compound	symmetry	method	remark	formation enthalpy [eV/atom]
InYTe2Cl2	No. 7	DFT-LDA	doubtful: it includes the strain energy of another functional's geometry	-1.3